compound; symmetry; functional; enthalpy of formation [eV atom⁻¹]
φ-AgIn2; I4/mcm; r2SCAN+SOC; -0.04
Ti₂Pd₂Ni₂InAl; P4̄m2; HSE06; -0.63
ZrPtRuZn; F4̄3m; HSE06; -0.83
Cs₂K₂OAt₂; I4/mmm; r2SCAN+D3(BJ); -1.57